Compound & Case & Method & Remark & E$_{form}$ [eV atom⁻¹] \\
\hline
orthorhombic CrI$_2$ & ultrathin sheet, thickness 1 layer & r2SCAN+rVV10 & doubtful: it includes the strain energy of another functional's geometry & -0.79 \\